We ran r2SCAN+rVV10 on Mn2RhTe6 (manganese rhodium telluride) in P-31m and found that its per-atom electron population of the occupied Te(5p) states is 4.3 and its centre of gravity of the occupied Te 5p states with respect to the Fermi energy is -3.12 eV. We ran r2SCAN meta-GGA on intermetallic MgAgAuGa in F-43m and found that its per-atom electron population of the occupied Ag(4d) states is 9.8, its centre of gravity of the occupied Ag 4d states with respect to the Fermi energy is -5.68 eV, its per-atom electron population of the occupied Au(5d) states is 9.7, its centre of gravity of the occupied Au 5d states with respect to the Fermi energy is -5.37 eV, its per-atom electron population of the occupied Ga(4s) states is 1.5 and its centre of gravity of the occupied Ga 4s states with respect to the Fermi energy is -6.76 eV. When Tb3GaO6 (terbium gallium oxide) in Cmc2_1 is calculated with r2SCAN meta-GGA, the per-atom electron population of the occupied Tb(5d) states is 1.2, the normalized first moment of the occupied Tb 5d projected density of states about the VBM is -2.29 eV, the per-atom electron population of the occupied Ga(4s) states is 0.5, the normalized first moment of the occupied Ga 4s projected density of states about the VBM is -5.14 eV, the per-atom electron population of the occupied Ga(4p) states is 0.8 and the normalized first moment of the occupied Ga 4p projected density of states about the VBM is -3.02 eV. We ran r2SCAN meta-GGA on AgSO3F in P2_1 and found that its per-atom electron population of the occupied Ag(4d) states is 10, its normalized first moment of the occupied Ag 4d projected density of states about the VBM is -1.06 eV, its per-atom electron population of the occupied S(3p) states is 1.3, its normalized first moment of the occupied S 3p projected density of states about the VBM is -7.45 eV, its per-atom electron population of the occupied O(2p) states is 4.9 and its normalized first moment of the occupied O 2p projected density of states about the VBM is -4.24 eV. We ran r2SCAN meta-GGA on intermetallic Zr5Mn4Zn in P4/mmm and found that its per-atom electron population of the occupied Zr(4d) states is 3.4, its centre of gravity of the occupied Zr 4d states with respect to the Fermi energy is -1.64 eV, its per-atom electron population of the occupied Mn(3d) states is 5.6, its centre of gravity of the occupied Mn 3d states with respect to the Fermi energy is -2.62 eV, its per-atom electron population of the occupied Zn(3d) states is 9.9 and its centre of gravity of the occupied Zn 3d states with respect to the Fermi energy is -7.14 eV. We ran r2SCAN+rVV10 on C5H3Cl2HgI2N in C2/c and found that its per-atom electron population of the occupied Hg(5d) states is 9.9, its normalized first moment of the occupied Hg 5d projected density of states about the VBM is -6.04 eV, its per-atom electron population of the occupied C(2p) states is 2.7, its normalized first moment of the occupied C 2p projected density of states about the VBM is -5.84 eV, its per-atom electron population of the occupied N(2p) states is 3.5 and its normalized first moment of the occupied N 2p projected density of states about the VBM is -4.65 eV. When RbSrPuCl6 (rubidium strontium plutonium chloride) in P-31c is calculated with r2SCAN+U, the per-atom electron population of the occupied Rb(4p) states is 6.0, the normalized first moment of the occupied Rb 4p projected density of states about the VBM is -9.98 eV, the per-atom electron population of the occupied Pu(6d) states is 1.8, the per-atom electron population of the occupied Pu(5f) states is 5.2, the normalized first moment of the occupied Pu 5f projected density of states about the VBM is -0.55 eV and the per-atom electron population of the occupied Cl(3p) states is 5.6. We ran r2SCAN+U on Rb3Fe(PO4)2 in C2/m and found that its per-atom electron population of the occupied O(2p) states is 5.1 and its normalized first moment of the occupied O 2p projected density of states about the VBM is -2.53 eV. When intermetallic CrNiPt6 in P4/mmm is calculated with r2SCAN meta-GGA, the per-atom electron population of the occupied Cr(3d) states is 4.9, the centre of gravity of the occupied Cr 3d states with respect to the Fermi energy is -2.24 eV, the per-atom electron population of the occupied Ni(3d) states is 8.7, the centre of gravity of the occupied Ni 3d states with respect to the Fermi energy is -1.99 eV, the per-atom electron population of the occupied Pt(5d) states is 8.9 and the centre of gravity of the occupied Pt 5d states with respect to the Fermi energy is -3.68 eV. We ran r2SCAN meta-GGA on Ba3Gd2MoO9 (barium gadolinium molybdenum oxide) in C2/c and found that its per-atom electron population of the occupied Ba(5p) states is 5.9, its normalized first moment of the occupied Ba 5p projected density of states about the VBM is -10.82 eV, its per-atom electron population of the occupied Gd(5d) states is 1.4, its normalized first moment of the occupied Gd 5d projected density of states about the VBM is -2.02 eV, its per-atom electron population of the occupied Gd(4f) states is 7.1 and its normalized first moment of the occupied Gd 4f projected density of states about the VBM is -1.60 eV. When Nd2Ni12As7 in P-6 is calculated with r2SCAN meta-GGA, the per-atom electron population of the occupied As(4p) states is 3.8 and the centre of gravity of the occupied As 4p states with respect to the Fermi energy is -4.87 eV. When C2H4AgN5O5 in Cc is calculated with r2SCAN+rVV10, the per-atom electron population of the occupied N(2p) states is 3.3, the normalized first moment of the occupied N 2p projected density of states about the VBM is -6.56 eV, the per-atom electron population of the occupied H(1s) states is 0.5 and the normalized first moment of the occupied H 1s projected density of states about the VBM is -8.35 eV. When Sr5As2P6 in C2/m is calculated with r2SCAN+rVV10, the per-atom electron population of the occupied As(4s) states is 1.7, the normalized first moment of the occupied As 4s projected density of states about the VBM is -9.50 eV, the per-atom electron population of the occupied As(4p) states is 4.4, the normalized first moment of the occupied As 4p projected density of states about the VBM is -1.38 eV, the per-atom electron population of the occupied P(3p) states is 4.0 and the normalized first moment of the occupied P 3p projected density of states about the VBM is -2.49 eV. When CaGe2VO6 in C2/c is calculated with r2SCAN+U, the per-atom electron population of the occupied Ge(4s) states is 0.5, the normalized first moment of the occupied Ge 4s projected density of states about the VBM is -10.31 eV, the per-atom electron population of the occupied Ge(4p) states is 1.0, the normalized first moment of the occupied Ge 4p projected density of states about the VBM is -7.32 eV, the per-atom electron population of the occupied V(3d) states is 3.5 and the normalized first moment of the occupied V 3d projected density of states about the VBM is -0.90 eV. When La3Cu2Zn2Si4 (lanthanum copper zinc silicide) in Immm is calculated with r2SCAN meta-GGA, the per-atom electron population of the occupied La(5d) states is 2.4, the centre of gravity of the occupied La 5d states with respect to the Fermi energy is -2.33 eV, the per-atom electron population of the occupied La(4f) states is 0.2, the centre of gravity of the occupied La 4f states with respect to the Fermi energy is -1.91 eV, the per-atom electron population of the occupied Cu(3d) states is 9.7 and the centre of gravity of the occupied Cu 3d states with respect to the Fermi energy is -3.44 eV. When intermetallic ScTiNiIr in F-43m is calculated with r2SCAN meta-GGA, the per-atom electron population of the occupied Ir(5d) states is 8.0 and the centre of gravity of the occupied Ir 5d states with respect to the Fermi energy is -3.65 eV. When CsGeB3O7 in Pna2_1 is calculated with r2SCAN meta-GGA, the per-atom electron population of the occupied Cs(5p) states is 6.0, the normalized first moment of the occupied Cs 5p projected density of states about the VBM is -5.54 eV, the per-atom electron population of the occupied Ge(4s) states is 0.6, the normalized first moment of the occupied Ge 4s projected density of states about the VBM is -7.88 eV, the per-atom electron population of the occupied Ge(4p) states is 1.0 and the normalized first moment of the occupied Ge 4p projected density of states about the VBM is -4.53 eV. When MoCoB3 (molybdenum cobalt boride) in Cmcm is calculated with r2SCAN meta-GGA, the per-atom electron population of the occupied Mo(4d) states is 5.1, the centre of gravity of the occupied Mo 4d states with respect to the Fermi energy is -4.74 eV, the per-atom electron population of the occupied Co(3d) states is 7.8, the centre of gravity of the occupied Co 3d states with respect to the Fermi energy is -2.54 eV, the per-atom electron population of the occupied B(2p) states is 2.5 and the centre of gravity of the occupied B 2p states with respect to the Fermi energy is -6.47 eV. We ran r2SCAN meta-GGA on Y2CoB10 in Pbam and found that its per-atom electron population of the occupied Y(4d) states is 1.7, its centre of gravity of the occupied Y 4d states with respect to the Fermi energy is -4.29 eV, its per-atom electron population of the occupied Co(3d) states is 7.8, its centre of gravity of the occupied Co 3d states with respect to the Fermi energy is -2.42 eV, its per-atom electron population of the occupied B(2p) states is 2.5 and its centre of gravity of the occupied B 2p states with respect to the Fermi energy is -5.22 eV. We ran r2SCAN meta-GGA on CeCoH6 (cerium cobalt hydride) in R-3m and found that its per-atom electron population of the occupied Ce(5d) states is 1.8, its normalized first moment of the occupied Ce 5d projected density of states about the VBM is -4.35 eV, its per-atom electron population of the occupied Ce(4f) states is 1.2, its normalized first moment of the occupied Ce 4f projected density of states about the VBM is -0.33 eV, its per-atom electron population of the occupied Co(3d) states is 7.9 and its normalized first moment of the occupied Co 3d projected density of states about the VBM is -2.46 eV. We ran r2SCAN meta-GGA on Lu2FeAl4Ge2 in I4/mmm and found that its per-atom electron population of the occupied Lu(5d) states is 2.4, its centre of gravity of the occupied Lu 5d states with respect to the Fermi energy is -2.84 eV, its per-atom electron population of the occupied Lu(4f) states is 14, its centre of gravity of the occupied Lu 4f states with respect to the Fermi energy is -5.04 eV, its per-atom electron population of the occupied Fe(3d) states is 7.2 and its centre of gravity of the occupied Fe 3d states with respect to the Fermi energy is -1.71 eV. We ran r2SCAN meta-GGA on Ti6IrGe2 (titanium iridium germanide) in P-62m and found that its per-atom electron population of the occupied Ti(3d) states is 2.9, its centre of gravity of the occupied Ti 3d states with respect to the Fermi energy is -1.50 eV, its per-atom electron population of the occupied Ir(5d) states is 7.9, its centre of gravity of the occupied Ir 5d states with respect to the Fermi energy is -3.64 eV, its per-atom electron population of the occupied Ge(4s) states is 1.4 and its centre of gravity of the occupied Ge 4s states with respect to the Fermi energy is -9.00 eV. When Ti3VSe8 in R-3m is calculated with r2SCAN+rVV10, the per-atom electron population of the occupied Ti(3d) states is 2.7, the centre of gravity of the occupied Ti 3d states with respect to the Fermi energy is -2.88 eV, the per-atom electron population of the occupied V(3d) states is 3.7, the centre of gravity of the occupied V 3d states with respect to the Fermi energy is -2.25 eV, the per-atom electron population of the occupied Se(4p) states is 4.4 and the centre of gravity of the occupied Se 4p states with respect to the Fermi energy is -2.91 eV. When Rh2NiSb (rhodium nickel antimonide) in I4/mmm is calculated with r2SCAN meta-GGA, the per-atom electron population of the occupied Sb(5p) states is 3.2 and the centre of gravity of the occupied Sb 5p states with respect to the Fermi energy is -5.19 eV. We ran r2SCAN meta-GGA on intermetallic ZrRhPtIn in F-43m and found that its per-atom electron population of the occupied In(5s) states is 1.1, its centre of gravity of the occupied In 5s states with respect to the Fermi energy is -6.88 eV, its per-atom electron population of the occupied In(5p) states is 2.3 and its centre of gravity of the occupied In 5p states with respect to the Fermi energy is -3.75 eV. When Tl3Se2F in C2/c is calculated with r2SCAN+rVV10, the per-atom electron population of the occupied F(2p) states is 5.6 and the normalized first moment of the occupied F 2p projected density of states about the VBM is -4.25 eV. We ran r2SCAN meta-GGA on intermetallic La5Ir3Ga2 in I2_13 and found that its per-atom electron population of the occupied Ga(4s) states is 1.2, its centre of gravity of the occupied Ga 4s states with respect to the Fermi energy is -6.53 eV, its per-atom electron population of the occupied Ga(4p) states is 2.1 and its centre of gravity of the occupied Ga 4p states with respect to the Fermi energy is -2.41 eV. When intermetallic TaCuSn2 in P4/nmm is calculated with r2SCAN meta-GGA, the per-atom electron population of the occupied Ta(5d) states is 4.4, the centre of gravity of the occupied Ta 5d states with respect to the Fermi energy is -2.49 eV, the per-atom electron population of the occupied Cu(3d) states is 9.7, the centre of gravity of the occupied Cu 3d states with respect to the Fermi energy is -3.70 eV, the per-atom electron population of the occupied Sn(5s) states is 1.3 and the centre of gravity of the occupied Sn 5s states with respect to the Fermi energy is -8.49 eV. When Rb3Y3HfS8 (rubidium yttrium hafnium sulfide) in R-3m is calculated with r2SCAN+rVV10, the per-atom electron population of the occupied Rb(4p) states is 6.0, the normalized first moment of the occupied Rb 4p projected density of states about the VBM is -10.14 eV, the per-atom electron population of the occupied Y(4d) states is 1.7, the per-atom electron population of the occupied Hf(5d) states is 2.5, the per-atom electron population of the occupied S(3p) states is 4.9 and the normalized first moment of the occupied S 3p projected density of states about the VBM is -1.61 eV. When intermetallic LaRh2Sn4 in Pnma is calculated with r2SCAN meta-GGA, the per-atom electron population of the occupied Sn(5s) states is 1.4, the centre of gravity of the occupied Sn 5s states with respect to the Fermi energy is -7.69 eV, the per-atom electron population of the occupied Sn(5p) states is 2.5 and the centre of gravity of the occupied Sn 5p states with respect to the Fermi energy is -3.30 eV. When Ga27As26N in P1 is calculated with r2SCAN meta-GGA, the per-atom electron population of the occupied Ga(4s) states is 1.0, the normalized first moment of the occupied Ga 4s projected density of states about the VBM is -7.01 eV, the per-atom electron population of the occupied Ga(4p) states is 1.7, the normalized first moment of the occupied Ga 4p projected density of states about the VBM is -4.18 eV, the per-atom electron population of the occupied As(4s) states is 1.4 and the normalized first moment of the occupied As 4s projected density of states about the VBM is -11.00 eV. When intermetallic BaAu6Al2Sn2 in P-1 is calculated with r2SCAN meta-GGA, the per-atom electron population of the occupied Ba(5p) states is 6.0, the centre of gravity of the occupied Ba 5p states with respect to the Fermi energy is -14.12 eV, the per-atom electron population of the occupied Au(5d) states is 9.7, the centre of gravity of the occupied Au 5d states with respect to the Fermi energy is -5.00 eV, the per-atom electron population of the occupied Al(3p) states is 2.3 and the centre of gravity of the occupied Al 3p states with respect to the Fermi energy is -3.99 eV.